DFT results

compound & space group & system & theory & remark & result \\
\hline
HgZnS2 & R3m & neutral O interstitial, 28-atom cell & HSE06 hybrid DFT & - & theoretical largest spacing between adjacent energy levels near the Fermi level 1.513 eV; theoretical highest occupied to lowest unoccupied eigenvalue gap 1.513 eV \\
L11 CuNi & - & V$_\text{Cu}^{0}$, supercell size: 32 atoms & DFT (PBEsol) & doubtful & mean density of states in a window of roughly ±0.4 eV centred on E$_{F}$ 0.987 states/eV per atom \\